Computed values

Calculations on a vacant Si site near the boundary between SiO2 and a Si(111) substrate (3.8 Å into the Si from interface 2, at a site bonded to 4 Si) with HISS (remark: one site in one model; one charge is only metastable; a nearby site is lower; a lower state of another sort isn't counted; includes a wider rearrangement of the stack; the defect moves or rebonds away from this site; the same calculation in HSE06 missed its lab check) yield a (+1/0) charge transition level above the Si VBM of -0.20 eV and a (0/-1) charge transition level above the Si VBM of 1.48 eV.